Simulation summary

crystal	space group	system	functional	result
Ag6OsF12	R-3, #148	189Os Mössbauer parameters	DFT-r2SCAN	isomer shift against a source of ¹⁸⁹Ir (Os) 0.52 mm/s
double perovskite Sr2CuOsO6	-	189Os Mössbauer parameters	DFT-r2SCAN	isomer shift against a source of ¹⁸⁹Ir (Os) -0.97 mm/s
LiOsCl6	C2/m, #12	189Os Mössbauer parameters	r2SCAN+rVV10	isomer shift against a source of ¹⁸⁹Ir (Os) 0.19 mm/s
NbFeOsAl	F-43m, #216	189Os Mössbauer parameters	DFT-r2SCAN	isomer shift against a source of ¹⁸⁹Ir (Os) -0.58 mm/s; quadrupole coupling (Os) 0.00 mm/s